Simulation summary

compound; symmetry; case; theory; mean lateral strain ε_lat [%]
TiSiC2; P3m1, no. 156; -2.4% strain applied along the [11-20] axis; PBEsol; 0.583
corundum-type lutetium(III) sulfide; -; +2% strain applied along the [11-20] axis; PBEsol; -0.723
CoCuSn2; P-6m2, no. 187; -1% strain applied along the [11-20] axis; PBE; 0.392
InAlSb2; P3m1, no. 156; +1.5% strain applied along the [11-20] axis; r2SCAN; -0.373
WS2; P63/mmc; +3% uniaxial strain along [1-100]; PBE+D3(BJ); -0.485
strontium subnitride (Sr2N); R-3m, no. 166; +2.4% strain applied along the [0001] axis; PBEsol; -0.086
InGaSSe; R3m, no. 160; -1.5% strain applied along the [11-20] axis; r2SCAN+D3(BJ); 0.399
TiW2MoS8; P3m1, no. 156; +3% strain applied along the [11-20] axis; PBE+D3(BJ); -0.587